Calculated properties

1. AgAlGe2As4 (space group I-4): r2SCAN net moment 0.00 μB per atom